Simulation summary

Q: What does PBEsol give for Mn<sub>2</sub>ZrTiO<sub>6</sub> (space group R3, #146) (+1.5% uniaxial strain along [1-100], other dimensions held)?
A: The avg. NN distance r<sub>NN</sub> is 1.990 Å, the shortest Mn nearest-neighbour distance is 2.054 Å and the longest Mn–neighbour distance in the first coordination sphere is 2.320 Å.